Calculated properties

| crystal | space group | method | energy of formation [eV/atom] | expt. |
|---|---|---|---|---|
| Al2S3 | R-3c | DFT-r2SCAN | -1.21 | Al2S3 (P61): formation enthalpy = -724 kJ/mol (single crystal, 298 K) |
| As1 Te2 | C2/m | r2SCAN+rVV10 | 0.05 | - |